DFT results

Calculations on a surface O atom (bonded to Si, and to Al of the adsorbate; level with the adsorbate-free surface's top heavy atom; one of 2 alike) beside the adsorbed product of the step O-H* + O-AlMe2* → (O)2AlMe* + CH4 (earlier: AlMe3 monomer binds at O-H and loses Me as CH4) on amorphous SiO₂ with 4.1 OH groups/nm² (adsorbed at an areal density of 0.69/nm²) with HSE06 ΔSCF on r2SCAN+rVV10 geometries (remark: its lab check passed, but had no case like this; one small patch, and a learned potential made the glass; the surface is metastable, as it has a lower form; the product may have lower forms) yield a core-level O 1s binding energy (from the vacuum level of the adsorbate-free surface, calibrated to one measured line) of 537.67 eV and a core-level O 1s binding-energy shift (relative to the substrate's own line) of -0.50 eV.